Computed values

| formula | case | theory | remark | result |
|---|---|---|---|---|
| reaction 3 MoH2Cp2(g) + SiH3CH3(g) → Mo3Si(s) + 31/5 CpH(g) + 12/5 H2(g) | - | ωB97M(2) with measured sublimation enthalpies and rev-vdW-DF2's formation energy of the solid | the same calculation in ωB97M-V missed its lab check | Δ_rH(298 K) 0.31 eV |
| CH on Mo(321) | 1.11 nm² cell | rev-vdW-DF2 | - | integral formation energy per adsorbate at 0.9 nm⁻², CH4(g)/H2(g) references 0.41 eV; integral formation energy per adsorbate at 3.6 nm⁻², CH4(g)/H2(g) references 0.35 eV; integral formation energy per adsorbate at 5.4 nm⁻², CH4(g)/H2(g) references 0.34 eV; integral formation energy per adsorbate at 7.2 nm⁻², CH4(g)/H2(g) references 0.40 eV |
| bare Ir(111) | O atom (in CO; bonded to C) of reacted COS (split into CO (on Ir) and S (on Ir)), coverage 0.98 per nm² | RPBE ΔSCF on r2SCAN+rVV10 geometries | its lab check passed, but had no case like this; other products may be lower | binding energy of the O 1s photoemission line (zero at the Fermi level, calibrated using one measured line) 532.09 eV |
| fluorinated alpha-Al2O3(0001), 10.2 F/nm² | top Al atom (originally bonded to 3 F and 3 O) carrying 2 Me2amd (the surface has 2 F fewer; Me2amd = N,N'-dimethylacetamidinate), in a rebuilt form of the surface, 1.37 nm² cell | r2SCAN+rVV10 | the starting site has a lower form; the surface has many rebuilt forms, and lower ones may exist | Bader partial charge on the aluminum atom 2.58 e; overall QTAIM (Bader) charge of the ligands -1.56 e; Al atom outward displacement 0.03 angstrom; minimum Al-surface bond length 1.78 angstrom; number of remaining Al–surface bonds 4 |